Computed values

## SrCaCu2As2 (P-3m1), (0001) surface, ending in half a plane of Sr over CuAs
DFT (r2SCAN) results
remark: The ionisation energy lies outside the usual range, so it may be wrong
out-of-plane displacement of outer strontium atoms (positive away from the slab centre): -0.31 Å

## YbTaO4 (P2/c), (11-1) surface, ending in O over 2 O
DFT (r2SCAN) results
out-of-plane displacement of outer oxygen atoms (positive away from the slab centre): 0.08 Å